DFT results

We ran DFT (r2SCAN) on AlRu₄TaTi₂ (P4/mmm) and found that its cell length a is 4.344 Å and its unit cell dimension c is 6.143 Å.
When Ni_Cu in BaCuSn (P6̄m2) (1 in 8) is calculated with DFT (r2SCAN), the density of states within about 0.4 eV of the Fermi energy is 0.734 states/eV per atom.